DFT results

| formula | case | theory | Sb-H distance at the transition state (a bond that the reaction forms) [Å] | scissile Br–H bond length in the transition structure [Å] | lower limit of the transition-state imaginary vibrational frequency [1/cm] |
|---|---|---|---|---|---|
| bare GaSb(110) | etch step *SbH + HBr(g) → Br (on 1 Ga) + *SbH-H (HBr splitting its H-Br bond; once the site has reacted with 1 HBr), 1.58 nm² cell | r²SCAN+rVV10 | 1.98 | 1.80 | 399 |